LAK on r2SCAN geometries gives a Ga atom (bonded to 4 O; 3.68 Å from the defect) at an O vacancy holding one H (charge +1; as H on metal; the missing O was bonded to 2 In, 1 Ga and 1 Zn; nearest metals Ga at 1.6 Å, Zn at 2.0 Å, In at 2.2 Å, In at 2.6 Å and Zn at 3.3 Å) in amorphous InGaZnO4 (cooled at 3 K/ps) (remark: such values missed their lab check; a learned potential made the glass) a ⁷¹Ga quadrupole coupling constant (C_Q) of -18.2 MHz. LAK on r2SCAN geometries predicts that a Ga atom (bonded to 4 O; 2.92 Å from the defect) at interstitial H (charge -1; as a hydroxyl; nearest metals Ga at 2.4 Å, Zn at 2.5 Å, Ga at 2.8 Å, Ga at 2.9 Å and In at 3.0 Å) in a-InGaZnO (In:Ga:Zn = 4:2:3) (remark: such values missed their lab check; a learned potential made the glass; it may ionize in a larger cell; metals trap two of the electrons, and in HSE06 such forms are almost never as stable as charge +1; includes a lasting rearrangement of the glass; the sign means little, as η is near 1) has a ⁷¹Ga quadrupole coupling constant (C_Q) of 10.0 MHz.